- EuAs2O6 (space group P-31m): r²SCAN occupation n_5d per Eu atom 0.7, mean energy of the filled europium 5d states measured from the Fermi level -6.82 eV, occupation n_4f per Eu atom 6.7, mean energy of the filled europium 4f states measured from the Fermi level -0.15 eV, occupation n_4s per As atom 0.7, mean energy of the filled arsenic 4s states measured from the Fermi level -13.46 eV
- FeCuSb6 (space group C2/m): r²SCAN occupation n_5p per Sb atom 3.3, mean energy of the filled antimony 5p states measured from the Fermi level -3.29 eV
- Rb2TlPaTe4 (space group P2/m): r2SCAN+rVV10 occupation n_5f per Pa atom 1.7, occupied Pa 5f band centre relative to the VBM -1.15 eV, occupation n_5s per Te atom 1.7, occupied Te 5s band centre relative to the VBM -10.32 eV, occupation n_5p per Te atom 4.5, occupied Te 5p band centre relative to the VBM -1.84 eV
- Chevrel-phase Mo3Te4: r²SCAN occupation n_4d per Mo atom 5.3, mean energy of the filled molybdenum 4d states measured from the Fermi level -2.23 eV, occupation n_5s per Te atom 1.8, mean energy of the filled tellurium 5s states measured from the Fermi level -11.20 eV, occupation n_5p per Te atom 4.2, mean energy of the filled tellurium 5p states measured from the Fermi level -2.77 eV
- Mg3Cu4Ge4 (space group Immm): r²SCAN occupation n_3d per Cu atom 9.7, mean energy of the filled copper 3d states measured from the Fermi level -3.56 eV, occupation n_4s per Ge atom 1.6, mean energy of the filled germanium 4s states measured from the Fermi level -8.89 eV, occupation n_4p per Ge atom 3.7, mean energy of the filled germanium 4p states measured from the Fermi level -3.31 eV
- C19H16ClNO2 (space group P-1): r2SCAN+rVV10 occupation n_2p per C atom 2.8, occupied C 2p band centre relative to the VBM -4.66 eV, occupation n_1s per H atom 0.7, occupied H 1s band centre relative to the VBM -5.19 eV, occupation n_2p per O atom 4.5, occupied O 2p band centre relative to the VBM -3.98 eV
- Zr(SO4)2·4H2O (space group Fddd): r2SCAN+rVV10 occupation n_4d per Zr atom 1.7, occupied Zr 4d band centre relative to the VBM -4.74 eV, occupation n_1s per H atom 0.4, occupied H 1s band centre relative to the VBM -7.09 eV, occupation n_3p per S atom 1.2, occupied S 3p band centre relative to the VBM -6.09 eV
- RaCaGdBiO6 (space group C2/c): r²SCAN occupation n_6p per Bi atom 1.1, occupied Bi 6p band centre relative to the VBM -3.55 eV, occupation n_2p per O atom 5.1, occupied O 2p band centre relative to the VBM -1.42 eV
- Ho3NiGe2 (space group Pnma): r²SCAN occupation n_4p per Ge atom 3.3, mean energy of the filled germanium 4p states measured from the Fermi level -2.40 eV
- Nb5Ga2Al (space group I4/mcm): r²SCAN occupation n_3p per Al atom 2.2, mean energy of the filled aluminum 3p states measured from the Fermi level -2.21 eV
- C14H12CoN2O10 (space group P-1): r2SCAN+rVV10 occupation n_2p per C atom 2.3, occupied C 2p band centre relative to the VBM -6.42 eV, occupation n_2p per O atom 4.7, occupied O 2p band centre relative to the VBM -5.14 eV
- CaCd2Sb2 (space group P-3m1): r2SCAN+rVV10 occupation n_4d per Cd atom 10, occupied Cd 4d band centre relative to the VBM -9.34 eV, occupation n_5s per Sb atom 1.8, occupied Sb 5s band centre relative to the VBM -9.57 eV, occupation n_5p per Sb atom 4.7, occupied Sb 5p band centre relative to the VBM -2.54 eV
- La3RhIn (space group C2/m): r²SCAN occupation n_5d per La atom 2.1, mean energy of the filled lanthanum 5d states measured from the Fermi level -1.60 eV, occupation n_4f per La atom 0.2, mean energy of the filled lanthanum 4f states measured from the Fermi level -1.57 eV, occupation n_4d per Rh atom 8.3, mean energy of the filled rhodium 4d states measured from the Fermi level -2.69 eV
- Ca3Er2UN6 (space group C2/m): r²SCAN occupation n_2p per N atom 4.2, occupied N 2p band centre relative to the VBM -1.32 eV
- Gd5O4(TeO3)2I3 (space group C2/m): r²SCAN occupation n_5d per Gd atom 1.2, occupied Gd 5d band centre relative to the VBM -3.19 eV, occupation n_4f per Gd atom 7.1, occupied Gd 4f band centre relative to the VBM -3.35 eV, occupation n_5s per Te atom 1.3, occupied Te 5s band centre relative to the VBM -9.11 eV
- YPd4As2 (space group Cmmm): r²SCAN occupation n_4d per Y atom 1.9, mean energy of the filled yttrium 4d states measured from the Fermi level -3.00 eV, occupation n_4d per Pd atom 9.3, mean energy of the filled palladium 4d states measured from the Fermi level -3.14 eV, occupation n_4s per As atom 1.5, mean energy of the filled arsenic 4s states measured from the Fermi level -12.35 eV